First-principles data

Co3AgAl4 (Im-3m)
functional: MACE-MPA-0 (machine-learned potential)
remark: without LO-TO splitting
top zone-centre optical mode: 391 1/cm

ScB2YN4 (Pmm2)
functional: HSE06
computed direct gap Eg,dir: 1.273 eV

Mg3Cu4Sn (I4/mmm), on the lattice of Mg3Cu4Al
functional: PBEsol
bulk modulus K: 111 GPa

epsilon-iron monosilicide (P213), at a pressure of 4 GPa
functional: LDA
mean atomic volume: 10.3 Å3/atom

Ru (R-3m)
functional: LAK
density of states N(E) averaged over approximately EF ± 0.2 eV: 0.842 states/eV per atom
mean Fermi velocity ⟨vF⟩: 5.584 10⁵ m/s

beta-cesium lead bromide, +2.4% (001) biaxial strain
functional: BEEF-vdW
remark: doubtful: the result may have an error that comes from the set-up or the analysis
electron effective mass m*: 0.28 mₑ

Y2MnZrS6 (R3), parallel spins
functional: LDA
magnetization M: 0.50 μB per atom

LiS8 (Cm)
functional: r2SCAN
mean atomic volume: 22.1 Å3/atom

Ge3TeSSe4 (P3m1), at the lattice parameters of Pt3TeSSe4
functional: r2SCAN
density of states N(E) averaged over approximately EF ± 0.2 eV: 0.336 states/eV per atom

Hf3ZrO8 (Cm)
functional: HSE06
total energy with respect to the Pm-ordered phase: -0.119 meV/atom

Ba2SnBi2 (Cmc21)
functional: PET-OMat-S (machine-learned potential)
remark: without LO-TO splitting
top zone-centre optical mode: 125 1/cm

Sr2FeCuP2 (P-6m2)
functional: HSE06
remark: not the ground state
mean atomic volume: 21.6 Å3/atom

Cs2ZnCdAs2 (P-4m2)
functional: M11-L
computed direct gap Eg,dir: 0.394 eV

W2NiPt (Pmmm)
functional: r2SCAN
formation enthalpy: -0.03 eV/atom

CdTlSbS (R3m)
functional: PBEsol
formation enthalpy: -0.11 eV/atom

DyCuPb (P4222)
functional: HISS
computed electronic band gap: 0.00 eV

TiRuRhB (F-43m)
functional: PET-OMat-S (machine-learned potential)
remark: without LO-TO splitting
top zone-centre optical mode: 287 1/cm

Ba2CoPtN (P4/mmm)
functional: HISS
magnetization M: 0.00 μB per atom

WTaSe4 (Cmm2)
functional: HSE06
computed electronic band gap: 0.00 eV

SnPtSe4 (Imma)
functional: r2SCAN
mean atomic volume: 25.6 Å3/atom

MgHg2S3 (Cc)
functional: HSE06
computed direct gap Eg,dir: 1.624 eV
median optical transition energy E_med: 5.950 eV

Pd5Mn2Sb (I4/mmm)
functional: HSE06
remark: doubtful: it includes the strain energy of another functional's geometry
formation enthalpy: -0.64 eV/atom

Ti3NbSi2 (Cmme)
functional: OFR2
density of states N(E) averaged over approximately EF ± 0.4 eV: 0.622 states/eV per atom

In4BPSb4 (R3m)
functional: PBEsol
density of states N(E) averaged over approximately EF ± 0.2 eV: 0.158 states/eV per atom